Computed values

Compound, Symmetry, System, Functional, Remark, Principal ²⁷Al hyperfine value (smallest in size) [MHz], Principal ²⁷Al hyperfine value (middle in size) [MHz], Principal ²⁷Al hyperfine value (largest in size) [MHz]
alpha-Al2O3, R-3c, "C on Al's site next to La on Al's site, charge -2, spin 1/2, about C1 symmetry, nucleus: Al with 6 O at 1.78 to 2.05 Å, 2.8 Å from the atom with the most spin", HSE, the isotropic part lacks core polarization, 32.4, 33.0, 41.4